{"compound": "pair of neutral Mn and W atoms in vacuum", "system": "in the lowest electronic state located", "method": "scalar-relativistic r²SCAN", "ΔE from the lowest to the next-lowest electronic configuration found at R = 0.8 Å [eV]": 0.64, "ΔE from the lowest to the next-lowest electronic configuration found at R = 0.9 Å [eV]": 0.56, "ΔE from the lowest to the next-lowest electronic configuration found at R = 1 Å [eV]": 0.45, "ΔE from the lowest to the next-lowest electronic configuration found at R = 1.1 Å [eV]": 0.28, "ΔE from the lowest to the next-lowest electronic configuration found at R = 1.2 Å [eV]": 0.04, "ΔE from the lowest to the next-lowest electronic configuration found at R = 1.3 Å [eV]": 0.21}
{"compound": "pair of neutral P and Pd atoms in vacuum", "system": "in the lowest electronic state located", "method": "scalar-relativistic r²SCAN", "ΔE from the lowest to the next-lowest electronic configuration found at R = 0.9 Å [eV]": 0.67, "ΔE from the lowest to the next-lowest electronic configuration found at R = 1.2 Å [eV]": 0.80, "ΔE from the lowest to the next-lowest electronic configuration found at R = 1.3 Å [eV]": 0.44, "ΔE from the lowest to the next-lowest electronic configuration found at R = 1.4 Å [eV]": 0.21, "ΔE from the lowest to the next-lowest electronic configuration found at R = 1.5 Å [eV]": 0.09, "ΔE from the lowest to the next-lowest electronic configuration found at R = 1.6 Å [eV]": 0.04}